DFT results

| Crystal | Case | Functional | Remark | Result |
|---|---|---|---|---|
| Al_3 cluster on monolayer MoSe2 | lowest-energy non-flat-lying structure | r²SCAN+rVV10 | - | minimum Al-Al interatomic distance in the cluster 2.56 Å; shortest distance to a surface Se atom 2.56 Å; net atomic charge summed over the cluster, Bader method 1.14 e; sum of the Hirshfeld spin moments of the cluster atoms 0.5 Bohr magnetons; E_adh, frozen free-cluster reference (positive = bound) 1.13 eV |
| a 6-atom Al cluster on α-cristobalite SiO2(101) with 2.4 OSiMe3 and 2.4 OH per nm² | lowest heaped or upright form | r²SCAN+rVV10 | may include a change of the surface itself; an atom lies within the surface | minimum Al-Al interatomic distance in the cluster 2.49 Å; shortest distance to a surface O atom 1.96 Å; sum of the Hirshfeld spin moments of the cluster atoms 0.0 Bohr magnetons; E_adh, frozen free-cluster reference (positive = bound) 0.93 eV |